r²SCAN+rVV10 run on RbUTaS6 (P312) finished: K/μ = 2.66, longitudinal sound velocity v_L = 2.88 km/s, S-wave velocity V_S = 1.44 km/s, mean sound speed = 1.61 km/s, T_D = 156 K, minimum lattice thermal conductivity = 0.34 W/mK
r2SCAN run on yttrium germanide (Y4Ge3) (I-43d) finished: mean atomic volume = 24.7 Å³ per atom